Computed values

CuBO₃ (space group R3̄c); r2SCAN+U; largest site-resolved magnetic moment 0.99 μB; magnetization 0.00 T; energy of the lowest non-ferromagnetic order relative to the ferromagnetic state -143 meV per magnetic atom
TiMn₂Rh (space group P4mm); r2SCAN; largest site-resolved magnetic moment 3.92 μB; magnetization 0.42 T; absolute spin polarisation at the Fermi level 9 %; energy of the lowest non-ferromagnetic order relative to the ferromagnetic state -207 meV per magnetic atom
Na₄Mn₂Sc₃RhO₁₀ (space group Cm); r2SCAN; largest site-resolved magnetic moment 3.32 μB; magnetization 0.00 T; absolute spin polarisation at the Fermi level 0.00 %; energy of the lowest non-ferromagnetic order relative to the ferromagnetic state -16 meV per magnetic atom
Ti₄Te₅ (space group P6₃/mmc); r2SCAN+rVV10; largest site-resolved magnetic moment 0.78 μB; magnetization 0.00 T; absolute spin polarisation at the Fermi level 0.00 %; energy of the lowest non-ferromagnetic order relative to the ferromagnetic state -5 meV per magnetic atom
TiWSn₂ (space group P3m1); r2SCAN; largest site-resolved magnetic moment 0.89 μB; magnetization 0.00 T; absolute spin polarisation at the Fermi level 0.00 %
CaGeO4 (space group P-1); r2SCAN; largest site-resolved magnetic moment 0.60 μB; magnetization 0.02 T; energy of the lowest non-ferromagnetic order relative to the ferromagnetic state -3 meV per magnetic atom
MnAuSi₂ (space group Pmma); r2SCAN; largest site-resolved magnetic moment 4.15 μB; magnetization 0.00 T; absolute spin polarisation at the Fermi level 0.00 %; energy of the lowest non-ferromagnetic order relative to the ferromagnetic state -116 meV per magnetic atom
Mn₅CP₂ (space group Pbam); r2SCAN+rVV10 (remark: the magnetic order is undecided); largest site-resolved magnetic moment 2.64 μB; magnetization 0.00 T; absolute spin polarisation at the Fermi level 0.00 %; energy of the lowest non-ferromagnetic order relative to the ferromagnetic state -34 meV per magnetic atom
LaMnHfO₅ (space group Pna2₁); r2SCAN+U; largest site-resolved magnetic moment 3.34 μB; magnetization 0.00 T; energy of the lowest non-ferromagnetic order relative to the ferromagnetic state -4 meV per magnetic atom
LaNiInRuO₆ (space group P2₁/c); r2SCAN+U; largest site-resolved magnetic moment 1.68 μB; magnetization 0.00 T; energy of the lowest non-ferromagnetic order relative to the ferromagnetic state -29 meV per magnetic atom
Co₃Sn₃As₄ (space group P2₁/c); r2SCAN+rVV10 (remark: the magnetic order is undecided); largest site-resolved magnetic moment 0.30 μB; magnetization 0.00 T; absolute spin polarisation at the Fermi level 0.00 %; energy of the lowest non-ferromagnetic order relative to the ferromagnetic state -1 meV per magnetic atom
Cu₂RuO₅ (space group P2/m); r2SCAN (remark: the magnetic order is undecided); largest site-resolved magnetic moment 0.66 μB; magnetization 0.06 T; absolute spin polarisation at the Fermi level 41 %
Cu2Hg2SnO5 (space group C2/c); r2SCAN+rVV10; largest site-resolved magnetic moment 0.61 μB; magnetization 0.00 T; energy of the lowest non-ferromagnetic order relative to the ferromagnetic state -37 meV per magnetic atom
Cr₂ZnN (space group P6₃/mmc); PBEsol; largest site-resolved magnetic moment 0.71 μB; magnetization 0.00 T; absolute spin polarisation at the Fermi level 0.00 %; energy of the lowest non-ferromagnetic order relative to the ferromagnetic state -6 meV per magnetic atom
Mn₃SiB (space group P6̄m2); r2SCAN; largest site-resolved magnetic moment 2.74 μB; magnetization 0.00 T; absolute spin polarisation at the Fermi level 0.00 %; energy of the lowest non-ferromagnetic order relative to the ferromagnetic state -170 meV per magnetic atom
Nb₃S₄ (space group Pnnm); r2SCAN+rVV10; largest site-resolved magnetic moment 0.80 μB; magnetization 0.00 T; absolute spin polarisation at the Fermi level 0.00 %; energy of the lowest non-ferromagnetic order relative to the ferromagnetic state -53 meV per magnetic atom
Mn₂CoGa₂ (space group I4/mmm); r2SCAN; largest site-resolved magnetic moment 3.54 μB; magnetization 1.10 T; absolute spin polarisation at the Fermi level 7 %; energy of the lowest non-ferromagnetic order relative to the ferromagnetic state 17 meV per magnetic atom
VCu2Zn (space group P4/mmm); r2SCAN; largest site-resolved magnetic moment 1.43 μB; magnetization 0.00 T; absolute spin polarisation at the Fermi level 0.00 %; energy of the lowest non-ferromagnetic order relative to the ferromagnetic state -124 meV per magnetic atom
NiBF6 (space group P1); r2SCAN+U (remark: the magnetic order is undecided); largest site-resolved magnetic moment 1.75 μB; magnetization 0.11 T; energy of the lowest non-ferromagnetic order relative to the ferromagnetic state 0.0 meV per magnetic atom
V8Mn12C5 (space group Pmmm); r2SCAN (remark: the magnetic order is undecided); largest site-resolved magnetic moment 3.79 μB; magnetization 0.28 T; absolute spin polarisation at the Fermi level 7 %
Cd₃Ni₂Mn₃O₈ (space group C222); r2SCAN+U (remark: the magnetic order is undecided); largest site-resolved magnetic moment 4.23 μB; magnetization 0.32 T; energy of the lowest non-ferromagnetic order relative to the ferromagnetic state -44 meV per magnetic atom
Mn4Co8Ge3P (space group Pm-3m); r2SCAN; largest site-resolved magnetic moment 3.34 μB; magnetization 1.35 T; absolute spin polarisation at the Fermi level 99 %; energy of the lowest non-ferromagnetic order relative to the ferromagnetic state 107 meV per magnetic atom
Ba₂BiCoO₅ (space group P1); r2SCAN+U; largest site-resolved magnetic moment 2.43 μB; magnetization 0.00 T; energy of the lowest non-ferromagnetic order relative to the ferromagnetic state -9.1 meV per magnetic atom
FeSc₄SbO₁₀ (space group Pm); r2SCAN+U; largest site-resolved magnetic moment 3.88 μB; magnetization 0.00 T; energy of the lowest non-ferromagnetic order relative to the ferromagnetic state -151 meV per magnetic atom